Simulation summary

crystal  system  theory  remark  result
Si(100)-2×1:H, with a single H on every dimer atom  reaction SiCl4 → SiCl3* + Cl* (opening one of the surface's Si-Si bonds), surface cell area 1.18 nm², p = 10 Pa  transition-state theory on r2SCAN+rVV10  this method missed its lab check on sticking probabilities; other bonds change too; with estimated vibrations  log10 of the net rate per site in s⁻¹, ignoring competing reactions (150 °C) -22.1; log10 of the net rate per site in s⁻¹, ignoring competing reactions (250 °C) -17.9; log10 of the net rate per site in s⁻¹, ignoring competing reactions (350 °C) -14.9; log10 of the net rate per site in s⁻¹, ignoring competing reactions (450 °C) -12.8
amorphous HfO2 with 6.7 OH per nm²  reaction [CH3S]* + HfCp(NMe2)3 → NMe2* + [CH3S]Hf(C5H5)(NMe2)2 (HfCp(NMe2)3 = (cyclopentadienyl)tris(dimethylamido)hafnium) at a full inhibitor layer of methanethiol (bound by MeSH + OH* → CH3S* + H2O; 3.3 per nm²), 1.19 nm² cell, gas at 10 Pa  transition-state theory on r2SCAN+rVV10  not checked against measurements; from a constrained structure, not a true saddle; one patch of a glass that a learned potential made; the true top may be higher; with estimated vibrations  log10 of the net rate per site in s⁻¹, ignoring competing reactions (150 °C) -2.9; log10 of the net rate per site in s⁻¹, ignoring competing reactions (250 °C) -3.8; log10 of the net rate per site in s⁻¹, ignoring competing reactions (350 °C) -4.3
methylated amorphous SiO2 (a model of SiOCH), with 2.8 Si-CH3 and 1.4 OH per nm², carrying the product of O-H* + RuCpEt(CO)2 → O-RuEt(CO)2* + CpH  reaction RuEt(CO)2* + H2 → RuH(CO)2* + C2H6, surface cell area 1.45 nm², p = 10 Pa  transition-state theory on rev-vdW-DF2//r2SCAN+rVV10  not checked against measurements; one patch of a glass that a learned potential made; the adsorbed molecule has a nearly broken bond; the slab may have a lower form  log10 of the net rate per site in s⁻¹, ignoring competing reactions (150 °C) 0.2; log10 of the net rate per site in s⁻¹, ignoring competing reactions (250 °C) 0.5; log10 of the net rate per site in s⁻¹, ignoring competing reactions (350 °C) 0.7; log10 of the net rate per site in s⁻¹, ignoring competing reactions (450 °C) 0.8
amorphous Si3N4 film surface with NH2 and NH site densities of 4.3 and 4.3 nm⁻², respectively  reaction [CHO2]* + MoO2Cl2 → Cl* + [CHO2]MoO2Cl at a full inhibitor layer of HCOOH (bound by HCOOH + NH2* → CHO2* + NH3; 4.3 per nm²), surface cell area 1.16 nm², p = 10 Pa  transition-state theory on rev-vdW-DF2//r2SCAN+rVV10  not checked against measurements; from a constrained structure, not a true saddle; its edge-sharing tetrahedra may be unusually reactive; one patch of a glass that a learned potential made; the slab has a lower form; with estimated vibrations  log10 of the net rate per site in s⁻¹, ignoring competing reactions (250 °C) 0.6; log10 of the net rate per site in s⁻¹, ignoring competing reactions (400 °C) 0.7; log10 of the net rate per site in s⁻¹, ignoring competing reactions (550 °C) 0.6
clean Ru(0001)  reaction BuPO3H2 → C4H10O3P* + H* (by C-H scission; BuPO3H2 = butylphosphonic acid), surface cell area 1.01 nm², p = 10 Pa  transition-state theory on optB88-vdW//r2SCAN+rVV10  r2SCAN+rVV10 missed its lab check on sticking probabilities; assumes that the H is carried off; crowded by its periodic images; with estimated vibrations  log10 of the net rate per site in s⁻¹, ignoring competing reactions (150 °C) 4.0; log10 of the net rate per site in s⁻¹, ignoring competing reactions (250 °C) 4.3; log10 of the net rate per site in s⁻¹, ignoring competing reactions (350 °C) 4.2; log10 of the net rate per site in s⁻¹, ignoring competing reactions (450 °C) 3.7
amorphous Ta2O5 with 4.7 OH per nm², carrying the product of O-H* + MoF6 → O-MoF5* + HF  reaction MoF5* + H2 → MoHF4* + HF, 1.27 nm² cell, gas at 10 Pa  transition-state theory on ωB97M-V//r2SCAN+rVV10  not checked against measurements; a lower path may exist; one patch of a glass that a learned potential made; the precursor's own reaction is doubtful; the slab has a lower form  log10 of the net rate per site in s⁻¹, ignoring competing reactions (150 °C) -15.2; log10 of the net rate per site in s⁻¹, ignoring competing reactions (250 °C) -11.9; log10 of the net rate per site in s⁻¹, ignoring competing reactions (350 °C) -9.7; log10 of the net rate per site in s⁻¹, ignoring competing reactions (450 °C) -8.1
clean W(110)  reaction C4H9* + H2O → C4H10 + OH* at a full inhibitor layer of butanethiol (bound by BuSH → C4H9* + S* + ½ H2; 2.7 per nm²), surface cell area 1.48 nm², p = 10 Pa  transition-state theory on optB88-vdW//r2SCAN+rVV10  r2SCAN+rVV10 missed its lab check on layers' densities and losses; includes a rearrangement of the surface; the loss may only thin the layer  log10 of the net rate per site in s⁻¹, ignoring competing reactions (150 °C) -2.6; log10 of the net rate per site in s⁻¹, ignoring competing reactions (250 °C) -1.8; log10 of the net rate per site in s⁻¹, ignoring competing reactions (350 °C) -1.3; log10 of the net rate per site in s⁻¹, ignoring competing reactions (450 °C) -0.9
amorphous Al2O3 surface with an OH density of 7.2 nm⁻²  reaction O-H* + AsH3 → O-AsH2* + H2, surface cell area 1.11 nm², p = 10 Pa  transition-state theory on rev-vdW-DF2//r2SCAN+rVV10  this method missed its lab check on sticking probabilities; a lower path may exist; a product has no bond to the surface, and might desorb; includes a surface proton's move; one patch of a glass that a learned potential made; the slab has a lower form  log10 of the net rate per site in s⁻¹, ignoring competing reactions (150 °C) -16.5; log10 of the net rate per site in s⁻¹, ignoring competing reactions (250 °C) -13.3; log10 of the net rate per site in s⁻¹, ignoring competing reactions (350 °C) -11.1; log10 of the net rate per site in s⁻¹, ignoring competing reactions (450 °C) -9.5
wurtzite CoO(0001) with 5.7 bridging OH per nm² (a model of native cobalt oxide)  reaction C6H6N* + H2 → aniline + H* at a full inhibitor layer of aniline (bound by aniline + OH* → C6H6N* + H2O; 3.6 per nm²), surface cell area 1.40 nm², p = 10 Pa  transition-state theory on optB88-vdW//r2SCAN+rVV10  r2SCAN+rVV10 missed its lab check on layers' densities and losses; includes a rearrangement of the surface; the reference surface relaxed to a lower form; the surface rearranged as it relaxed; this method nearly closes the oxide's gap  log10 of the net rate per site in s⁻¹, ignoring competing reactions (150 °C) -3.2; log10 of the net rate per site in s⁻¹, ignoring competing reactions (250 °C) -1.6; log10 of the net rate per site in s⁻¹, ignoring competing reactions (350 °C) -0.9; log10 of the net rate per site in s⁻¹, ignoring competing reactions (450 °C) -0.4
clean (100) surface of TiN  reaction Ru(tmm)(CO)3 → Ru(tmm)(CO)2* + CO* (Ru(tmm)(CO)3 = tricarbonyl(trimethylenemethane)ruthenium) at a full inhibitor layer of 1-hexyne (bound by BuCCH → C6H9* + ½ H2; 5.6 per nm²), surface cell area 1.78 nm², p = 10 Pa  transition-state theory on rev-vdW-DF2//r2SCAN+rVV10  not checked against measurements; a higher saddle may lie on the way; a spectator ligand has slipped on or left its metal; an unconfirmed saddle; its electronic state is in doubt; the inhibitors move aside, over an unknown barrier; the product can fall back, so it assumes a further step that takes 1 s; with estimated vibrations  log10 of the net rate per site in s⁻¹, ignoring competing reactions (150 °C) -33.4; log10 of the net rate per site in s⁻¹, ignoring competing reactions (250 °C) -29.6; log10 of the net rate per site in s⁻¹, ignoring competing reactions (350 °C) -27.0
bare Cu(111)  reaction Hf(MeCp)2Me(OMe) → Hf(MeCp)2(OMe)* + Me* (Hf(MeCp)2Me(OMe) = methoxo(methyl)bis(methylcyclopentadienyl)hafnium) at a full inhibitor layer of acetic acid (bound by AcOH → C2H3O2* + ½ H2; 6.7 per nm²), 1.48 nm² cell, gas at 10 Pa  transition-state theory on optB88-vdW//r2SCAN+rVV10  not checked against measurements; a higher saddle may lie on the way; a lower path may exist; a product has no bond to the surface, and might desorb; an unconfirmed saddle; its electronic state is in doubt; the inhibitors move aside, over an unknown barrier; the product can fall back, so it assumes a further step that takes 1 s; with estimated vibrations  log10 of the net rate per site in s⁻¹, ignoring competing reactions (150 °C) -26.3; log10 of the net rate per site in s⁻¹, ignoring competing reactions (250 °C) -23.7; log10 of the net rate per site in s⁻¹, ignoring competing reactions (350 °C) -22.3
hydroxylated ZrO2(-111) in the monoclinic phase, with 4.5 bridging OH/nm²  reaction O-H* + RuO4 → O-RuO3(OH)*, surface cell area 1.33 nm², p = 10 Pa  transition-state theory on r2SCAN+rVV10  this method missed its lab check on sticking probabilities; includes a rearrangement of the surface; other bonds change too; the product can fall back, so it assumes a further step that takes 1 s  log10 of the net rate per site in s⁻¹, ignoring competing reactions (150 °C) -2.1; log10 of the net rate per site in s⁻¹, ignoring competing reactions (250 °C) -2.0; log10 of the net rate per site in s⁻¹, ignoring competing reactions (350 °C) -3.5; log10 of the net rate per site in s⁻¹, ignoring competing reactions (450 °C) -4.8
amorphous WO3 with 4.1 OH per nm² (a model of tungsten's native oxide)  reaction Ru(acac)2(CO)2 → Ru(acac)(CO)2* + acac* (Ru(acac)2(CO)2 = bis(acetylacetonato)dicarbonylruthenium), 1.46 nm² cell, gas at 10 Pa  transition-state theory on r2SCAN+rVV10  this method missed its lab check on sticking probabilities; one patch of a glass that a learned potential made; the product can fall back, so it assumes a further step that takes 1 s; with estimated vibrations  log10 of the net rate per site in s⁻¹, ignoring competing reactions (150 °C) -16.8; log10 of the net rate per site in s⁻¹, ignoring competing reactions (250 °C) -15.0; log10 of the net rate per site in s⁻¹, ignoring competing reactions (350 °C) -15.1; log10 of the net rate per site in s⁻¹, ignoring competing reactions (450 °C) -15.3